bare amorphous InGaZnO4, Mg atom (in C5H5Mg; bonded to 3 C, and to 3 O of the surface) of reacted MgCp2 (split into C5H5Mg (on O and Zn) and C5H5 (on In)), coverage 0.86 per nm² by HSE06 ΔSCF on r²SCAN+rVV10 geometries (remark: not checked against measurements; one small patch, and a learned potential made the glass; other products may be lower) => core-level Mg 2p3/2 binding-energy shift (relative to Mg bonded to 10 C in gaseous MgCp2) -0.50 eV